GaMe3 adsorbed on fluorinated anatase TiO2(101), with 5.2 terminal F and 5.2 bridging F per nm², coverage 0.86 per nm², intact by r²SCAN+rVV10 (remark: the gap nearly closes, so it's sensitive to the cell and method) → net atoms-in-molecules (Bader) charge on the adsorbate 0.23 e, E_vac(after adsorption) − E_vac(before adsorption) -0.37 eV
Ge(GeH3)(SiH3)(OH)-SiH3 + H2O2 reaction in water (Ge–Si bond oxidation, cluster model of SiGe), 3 further explicit waters, etchant at 1 mol/L, multistep oxidation by ωB97M-V/C-PCM//B3LYP-D4 (remark: this method missed its lab check; ωB97M-V's barriers for Ge and SiGe are far above those from measured etch rates) → free energy of activation ΔG_act (25 °C, max. rise from reactants or any prior minimum) 83.5 kJ/mol, decadic logarithm of the Eyring–Polanyi rate per bond in s⁻¹ at 25 °C with etchant at 1 mol dm⁻³ -1.8
amorphous SiO2 with 4.1 Si-CH3 per nm², recoil ejection of H from the surface, kick along the outward normal to the H atom, which has 1 H-C bond to the surface and is outermost, 1.45 nm² cell at 0 K, one trajectory after a recoil of 5.086 eV by r²SCAN molecular dynamics (remark: a learned potential made the glass) → maximum force opposing ejection of the H atom 4.36 eV/Å, upward displacement of the H atom at maximum force 0.62 angstrom, outgoing angle θ_out measured from the normal as the H gets clear of the surface 51 °, surface-parallel component of the H kinetic energy at escape 0.11 eV, kinetic energy in the slab upon escape of the hydrogen atom 0.12 eV, largest slab-atom displacement at the moment the ejected H comes clear 1.06 angstrom
amorphous InGaZnO_x (In/Ga/Zn molar ratio 10/1/1), In atom (bonded to 6 O; 3.82 Å from the defect) at interstitial H (charge -1; as a hydroxyl; nearest metals Zn at 2.5 Å, In at 2.6 Å, In at 2.7 Å, In at 3.4 Å and In at 3.6 Å) by r²SCAN (remark: not checked against measurements; a learned potential made the glass; it may ionize in a larger cell; metals trap two of the electrons, and in HSE06 such forms are almost never as stable as charge +1; includes a lasting rearrangement of the glass; without the cell's charged background, about 0.2 eV higher per unit of positive charge; with the core hole its sign may differ) → initial-state chemical shift of the In 1s binding energy from its mean in the defect-free film -0.28 eV, In 1s BE shift (initial state only, same atom, defective minus pristine) 0.11 eV
fluorinated m-ZrO2(-111) with 18.0 F/nm², reaction Zr* + THF(g) → Zr(THF)* at a top Zr atom (originally bonded to already come out onto the surface, 6.4 Å from its site, and has 6 F), in a rebuilt form of the surface, 1.33 nm² cell by r²SCAN+rVV10 (remark: not checked against measurements; includes a rearrangement of the surface; the surface has many rebuilt forms, and lower ones may exist; the surface is metastable, as it has a lower form) → ΔE of ligand uptake -1.59 eV
HfO2(-111) (monoclinic, hydroxylated, 2.3 terminal OH nm⁻² + 2.3 bridging OH nm⁻²), surface Hf atom (bonded to 6 O, and to N of the adsorbate; 1.8 Å below the adsorbate-free surface's top heavy atom; one of 2 alike) beside the adsorbed product of the step O-Hf(C5H5)(NMe2)2* + O3 → O-Hf(NMe2)2(C5H5O3)* (earlier: HfCp(NMe2)3 binds at O-H and loses NMe2 as HNMe2), coverage 0.76 per nm² by PBEsol ΔSCF on r²SCAN+rVV10 geometries (remark: its lab check passed, but had no case like this; the product may have lower forms; less sure for a transition metal in a compound) → Hf 4f7/2 core-level shift with respect to the substrate line -0.04 eV
tetragonal (P42/nmc) Hf0.5Zr0.5O2 with Ca on 6.25% of the cation sites and compensating vacancies on 3.12% of the O sites, clamped to the polar phase's (001) plane at 0% biaxial strain, in its own lowest orientation, one quasi-random Hf15Zr15Ca2O62 cell by r²SCAN+rVV10 (remark: the tetragonal cell is distorted, and is tetragonal only on average) → effective CN of Ca 6.6, mean interatomic distance from Ca to its bonded neighbors 2.364 angstrom, effective CN of Hf 6.5, mean interatomic distance from Hf to its bonded neighbors 2.124 angstrom, effective CN of Zr 6.7, mean interatomic distance from Zr to its bonded neighbors 2.155 angstrom
Sn-site C in free-standing 1T-SnS2 single layer by dielectric-dependent range-separated hybrid r²SCAN (remark: such values missed their lab check) → (0/-) thermodynamic transition level above the valence band edge 3.01 eV, (0/-) thermodynamic transition level below the conduction band edge 0.57 eV, absolute (0/-1) transition level (vacuum level = 0) -5.01 eV, (2+/0) thermodynamic transition level above the valence band edge 1.28 eV, (2+/0) thermodynamic transition level below the conduction band edge 2.30 eV, absolute (+2/0) transition level (vacuum level = 0) -6.75 eV